At the r2SCAN+U level, KLiCu2Si4O12 (space group C2/m) shows an enthalpy of formation of -2.4 eV/atom.
According to HSE, Mg3Si2S6 (space group P-31c) has a calculated electronic band gap of 3.9 eV.
At the r²SCAN level, Co2Al9 (space group P2_1/c) shows an atomic volume of 15 Å³ per atom.
At the r²SCAN level, Mo4Al3B4 (space group Immm) shows a bulk modulus of 227 GPa.